Q: What does PBEsol give for the band of the antisymmetric deformation of SiH3 bonded to Si (4 modes per cell) at the reacting site after the step Si2H6(g) → SiH3* + SiH3* (at an adatom and the nearest rest atom (bare Si and bare Si)) on clean Si(111)-2×2 with adatoms (cell area 1.5 nm²) (remark: not checked against measurements; the product may have lower forms; rough, from few k-points)?
A: The sum of the two in-plane components of the infrared intensity per cell is 220 km/mol.

Task: estimate the r²SCAN+rVV10 result for the band of the antisymmetric Mo-Cl stretch of Cl bonded to Mo (mixed with the skeletal bend at Mo bonded to four Cl and two O; skeletal bend at Si bonded to four O; 2 modes per cell) at the reacting site before the step O-H* + O-MoCl4* → (O)2MoCl3* + HCl (earlier: MoCl5 binds at O-H and loses Cl as HCl) on amorphous SiO2 slab bearing 4.1 OH per square nanometer of surface (cell area 1.5 nm²) (remark: not checked against measurements; one small patch, and a learned potential made the glass; less sure, as it couples to atoms that were held).
Answer: I_IR per cell (E ⊥ surface) 6.7 km/mol